Q: What does vdW-DF3-opt2 give for Al2S3 (space group R3m)?
A: The magnetic moment per atom is 0.00 Bohr magnetons per atom.

Task: estimate the r2SCAN+rVV10 result for ordered Mg<sub>0.75</sub>Zn<sub>0.25</sub>In<sub>2</sub>S<sub>4</sub> (space group Pm).
Answer: magnetic moment per atom 0.00 Bohr magnetons per atom

Task: estimate the HSEsol result for Zn<sub>16</sub>PbGe<sub>15</sub>Sb<sub>32</sub> (space group P-4).
Answer: magnetic moment per atom 0.00 Bohr magnetons per atom

Task: estimate the r2SCAN+U result for Cu<sub>3</sub>Ni<sub>2</sub>SbO<sub>6</sub> (space group C2/m).
Answer: magnetic moment per atom 0.00 Bohr magnetons per atom

Q: What does DFT-r2SCAN give for Ca<sub>7</sub>La<sub>16</sub>BeSn<sub>8</sub>O<sub>48</sub> (space group P1)?
A: The magnetic moment per atom is 0.00 Bohr magnetons per atom.

Q: What does DFT-HSE06 give for Sr<sub>4</sub>Be<sub>4</sub>(PO<sub>4</sub>)<sub>4</sub>(OH)<sub>3</sub>F (space group P1)?
A: The magnetic moment per atom is 0.00 Bohr magnetons per atom.

Q: What does r2SCAN+rVV10 give for Ba<sub>3</sub>BiO<sub>5</sub> (barium bismuth oxide) (space group P-1)?
A: The magnetic moment per atom is 0.00 Bohr magnetons per atom.

Q: What does DFT-HSE06 give for SrB<sub>5</sub>C<sub>2</sub>N<sub>2</sub>H<sub>3</sub> (space group Cmc2<sub>1</sub>)?
A: The magnetic moment per atom is 0.00 Bohr magnetons per atom.

Task: estimate the DFT-r2SCAN result for Ni3In2Rh3O12 (space group R3).
Answer: magnetic moment per atom 0.15 Bohr magnetons per atom

Task: estimate the DFT-r2SCAN result for the Y-Pd-Au compound Y<sub>5</sub>Pd<sub>2</sub>Au (space group I4/mcm) (remark: the magnetic order is undecided).
Answer: magnetic moment per atom 0.08 Bohr magnetons per atom

Q: What does DFT-r2SCAN give for BaAg2SiTe4 (space group I-42m)?
A: The magnetic moment per atom is 0.00 Bohr magnetons per atom.

Q: What does DFT-r2SCAN give for SnMo<sub>6</sub>S<sub>8</sub> Chevrel phase?
A: The magnetic moment per atom is 0.00 Bohr magnetons per atom.

Task: estimate the DFT-r2SCAN result for Gd<sub>4</sub>NiGe<sub>3</sub>O<sub>13</sub> (space group P6<sub>3</sub>) (remark: the magnetic order is undecided).
Answer: magnetic moment per atom 0.00 Bohr magnetons per atom

Q: What does DFT-r2SCAN give for Pd<sub>4</sub>Hg<sub>2</sub>SbTe<sub>2</sub> (space group P6<sub>3</sub>/mmc)?
A: The magnetic moment per atom is 0.00 Bohr magnetons per atom.

Q: What does DFT-r2SCAN give for Cd(NH<sub>3</sub>)F<sub>2</sub> (space group R3m)?
A: The magnetic moment per atom is 0.00 Bohr magnetons per atom.

Task: estimate the DFT-r2SCAN result for trigonal ZnB3N3Te (space group P-3, #147).
Answer: magnetic moment per atom 0.00 Bohr magnetons per atom

Task: estimate the DFT-r2SCAN result for ordered CuIn<sub>0.4</sub>Al<sub>0.6</sub>O<sub>2</sub> (space group C2/m).
Answer: magnetic moment per atom 0.00 Bohr magnetons per atom

Task: estimate the DFT-r2SCAN result for YCo<sub>3</sub>GeB (space group P6/mmm) (remark: the magnetic order is undecided).
Answer: magnetic moment per atom 0.00 Bohr magnetons per atom

Task: estimate the DFT-r2SCAN result for Re<sub>4</sub>CN (space group P-6m2).
Answer: magnetic moment per atom 0.00 Bohr magnetons per atom

Task: estimate the DFT-r2SCAN result for ScZnPO (space group R-3m).
Answer: magnetic moment per atom 0.00 Bohr magnetons per atom

Task: estimate the r2SCANh result for Mg<sub>3</sub>Zn<sub>12</sub>SnSe<sub>16</sub> (magnesium zinc tin selenide) (space group I-43m).
Answer: magnetic moment per atom 0.00 Bohr magnetons per atom

Task: estimate the DFT-r2SCAN result for Li<sub>7</sub>TaO<sub>6</sub> (lithium tantalum oxide) (space group R3).
Answer: magnetic moment per atom 0.00 Bohr magnetons per atom

Q: What does DFT-HSE06 give for Zn<sub>3</sub>GaOF<sub>7</sub> (space group Imm2)?
A: The magnetic moment per atom is 0.00 Bohr magnetons per atom.

Q: What does DFT-r2SCAN give for the Ta-Co-Ru compound TaCo<sub>2</sub>Ru (space group P4/mmm)?
A: The magnetic moment per atom is 0.00 Bohr magnetons per atom.

Q: What does DFT-r2SCAN give for the Ni-Pt compound Ni<sub>3</sub>Pt<sub>2</sub> (space group R-3m)?
A: The magnetic moment per atom is 0.00 Bohr magnetons per atom.

Task: estimate the r2SCAN+rVV10 result for RbNbTeO<sub>6</sub> (space group Imma).
Answer: magnetic moment per atom 0.00 Bohr magnetons per atom

Task: estimate the DFT-r2SCAN result for Pd<sub>3</sub>B (palladium boride) (space group Pnma).
Answer: magnetic moment per atom 0.00 Bohr magnetons per atom

Task: estimate the DFT-r2SCAN result for Ag<sub>2</sub>CdSiS<sub>4</sub> (space group P2<sub>1</sub>).
Answer: magnetic moment per atom 0.00 Bohr magnetons per atom

Q: What does DFT-r2SCAN give for Hf<sub>6</sub>Nb<sub>43</sub>Ge<sub>23</sub> (hafnium niobium germanide) (space group Pm)?
A: The magnetic moment per atom is 0.00 Bohr magnetons per atom.

Q: What does r2SCAN+rVV10 give for actinium(III) iodide (space group P6<sub>3</sub>/mmc)?
A: The magnetic moment per atom is 0.00 Bohr magnetons per atom.

Q: What does r2SCAN+rVV10 give for LiHgZn<sub>2</sub>BS<sub>5</sub> (space group P1)?
A: The magnetic moment per atom is 0.00 Bohr magnetons per atom.

Task: estimate the r2SCAN+U+rVV10 result for Ta<sub>2</sub>MoO<sub>6</sub> (tantalum molybdenum oxide) (space group P-31m).
Answer: magnetic moment per atom 0.00 Bohr magnetons per atom